First-principles data

Within AM05, Cu7Al (space group No. 225) is found to have an electronic density of states near the Fermi level (within about 0.2 eV) of 0.262 states/eV per atom.

Within r²SCAN+rVV10, Sn2ZrS3Te3 (space group No. 156) is found to have a lowest zone-centre optic mode frequency (negative when imaginary) of 16.44 1/cm.

Within PBEsol+SOC, rhombohedral Sb (space group R-3m) (-0.5% biaxial strain in the (11-20) plane) is found to have an E_strained − E_unstrained of 0.408 meV per atom and an average in-plane stress (tensile positive) of -0.443 GPa.

Within PET-OMAD-S (machine-learned potential), Ga6AlAsSb6 (space group No. 44) (-0.5% uniaxial strain along [100]) (remark: without LO-TO splitting) is found to have a highest-frequency Γ mode without LO–TO splitting of 321 1/cm.